Simulation summary

When CH2CH2OH(ads) on Mo(110) precovered with cyclopentadienyl (Cp) groups at 2.3 per nm² (1.75 nm² cell) is calculated with rev-vdW-DF2, the shortest bond from adsorbate C to surface Mo is 2.37 Å, the shortest bond from adsorbate H to surface Mo is 2.12 Å, the shortest bond from adsorbate O to surface Mo is 2.32 Å, the longest C-H bond length within the adsorbate is 1.14 Å, the C-C bond length within the adsorbate is 1.51 Å and the C-O bond length within the adsorbate is 1.46 Å.